{"compound": "NaLiTe", "space_group": "Pnma", "method": "Pollmann-Büttner model on r2SCAN+rVV10, with the ions' screening", "phonon-screened direct-exciton binding energy E_b [eV]": 0.0416, "direct exciton radius including ionic screening [Å]": 18.4}
{"compound": "Rb5Na3Te4", "space_group": "Pm", "method": "Pollmann-Büttner model on r2SCAN+rVV10, with the ions' screening", "phonon-screened direct-exciton binding energy E_b [eV]": 0.0996, "direct exciton radius including ionic screening [Å]": 11.4}
{"compound": "KLiCdO2", "space_group": "P21/c", "method": "Pollmann-Büttner model on r2SCAN+rVV10, with the ions' screening", "phonon-screened direct-exciton binding energy E_b [eV]": 0.1311, "direct exciton radius including ionic screening [Å]": 7.2}
{"compound": "NaLi3S2", "space_group": "P21/m", "method": "Pollmann-Büttner model on r2SCAN+rVV10, with the ions' screening", "phonon-screened direct-exciton binding energy E_b [eV]": 0.0791, "direct exciton radius including ionic screening [Å]": 9.2}